Simulation summary

Formula, Symmetry, Case, Functional, Remark, E_surf [J m-2]
PtRuP8F24, "R3m, no. 160", (13-41) surface, r2SCAN+rVV10, perhaps lowered by a distortion, 0.09
Lu4Ge3, "I-43d, no. 220", (111) surface, r2SCAN, -, 1.53